Computed values

With HSEsol, we obtain for a 2D sheet of BrH3O (R3m, #160) (1-layer) a calculated smallest direct gap of 6.782 eV.
With DFT (r2SCAN), we obtain for ILi2O6Y (R-3, #148) a calculated smallest direct gap of 3.877 eV.
With HISS, we obtain for a 2D sheet of Cl7Nb3Te (P-3m1, #164) (2 ML) a calculated smallest direct gap of 2.014 eV and a harmonic mean of the directional hole effective masses of 3.096 m_e.
With DFT-PBEsol, we obtain for LiSe2Tl (I-42d, #122) a calculated smallest direct gap of 0.842 eV.
Calculations on AlAs5BGa3 (010) (Cm, #8) (3.9-Å-thick slab) with sX-LDA yield a calculated smallest direct gap of 2.188 eV.
Calculations on CdS (11-20) (R3m, #160) (4.1-Å-thick slab) with hybrid DFT (HSE06) yield a calculated smallest direct gap of 3.186 eV. When bulk CdS (hexagonal, P63mc) is measured, the band gap is 2.42 eV.
Calculations on AuO2Y (P63/mmc, #194) with HSE06@PBE yield a calculated smallest direct gap of 3.474 eV.
With TM, we obtain for a 2D sheet of Hf2S6Sn (P-31m, #162) (1-layer) a calculated smallest direct gap of 1.446 eV.
Calculations on Pb2SSnTe2 (P3m1, #156) with HISS yield a calculated smallest direct gap of 0.908 eV.
Calculations on AsRhTe (010) (Pca21, #29) (12.3-Å-thick slab) with GW (G₀W₀@r2SCAN) yield a calculated smallest direct gap of 1.104 eV.
Calculations on Cd2S3SeZn2 (11-20) (R3m, #160) (8.0-Å-thick slab) with hybrid DFT (HSE06) yield a calculated smallest direct gap of 2.797 eV.
With HISS+SOC, we obtain for Mg2Pb2Se3Te (P1) a calculated smallest direct gap of 1.331 eV.